Computed values

- K2NaAlH5 (space group Cm): r²SCAN ρ 1.65 g/cm³, cohesive energy per atom 2.29 eV per atom
- CsNbI4Cl2 (space group Cm): HSEsol formation energy per atom -1.07 eV per atom
- EuBO3 (space group R-3c): the free ion's multiplets effective magnetic moment of the free f ion at room temperature 3.1 μ_B
- Na2Ca3Sb4 (space group P2_1): r2SCAN+rVV10 formation energy per atom -0.90 eV per atom
- Pb3CdO4Br2 (space group I-4m2): r2SCAN+rVV10 formation energy per atom -1.06 eV per atom
- LaZn2Ga2 (space group Imm2): r²SCAN ρ 6.97 g/cm³, ΔE vs. competing phases 26 meV/atom, cohesive energy per atom 3.07 eV per atom, electronic DOS g(E_F) 0.29 per eV per atom
- AcFeO3 (space group Pm-3m): r2SCAN+U mean atomic volume 12.6 A^3/atom
- RbMgAuSe2 (space group Cmme): r²SCAN ρ 5.40 g/cm³, ΔE vs. competing phases -6 meV/atom, cohesive energy per atom 3.30 eV per atom
- MgCrSi2 (space group P4/mmm): r²SCAN formation energy per atom 0.07 eV per atom
- Mn(NH2)2 (space group C2/m): r²SCAN site magnetic moment (max.) 3.79 μ_B, μ_0M 0.00 T, energy of the lowest non-ferromagnetic order relative to the ferromagnetic state -262 meV per magnetic atom
- LaCoIr3B4 (space group P2): r²SCAN net spin moment 0.00 Bohr magnetons per atom
- Mg3Ru8Sn5 (space group Pm-3m): r²SCAN computed band-gap energy 0.00 eV